Computed values

r²SCAN+U predicts that LiTiF₅ (space group C2/c) has a shear modulus of elasticity of 11.5 GPa and a modulus of elasticity of 29.4 GPa. DFT-r2SCAN gives ZrO2 (space group Pca21) a crystal density of 5.99 g/cc, an E_hull (compound itself excluded from the hull) of 17 meV/atom and an E_coh of 7.52 eV atom⁻¹. Measurements on ZrO2 (phase not stated) find a density of 5.8 g/cm³ (fused material) and a cohesive energy of 7.7 eV per atom (heat of atomization, solid oxide). DFT-r2SCAN gives ZnAl₅O₈ (space group F4̄3m) a crystal density of 4.07 g/cc, an E_hull (compound itself excluded from the hull) of 249 meV/atom, an E_coh of 5.85 eV atom⁻¹ and a DOS(E_F) of 0.09 per eV per atom. r²SCAN, harmonic gives LaScS₃ (space group Pnma) (element: La) a lowest Γ-point optical phonon frequency (r2SCAN, negative if imaginary) of 55 cm^-1, a highest q = 0 phonon frequency from the analytic part of the r2SCAN dynamical matrix of 357 cm^-1, a DFT (r2SCAN) frequency of the lowest-lying period-doubling lattice mode (imaginary taken as negative) of 43 cm^-1, a frequency of the most unstable phonon mode from r2SCAN (negative, or 0 if all modes are stable) of 0 cm^-1, an ω_max (r2SCAN) of 388 cm^-1 and a centre of gravity of the r²SCAN vibrational density of states of 196 cm^-1.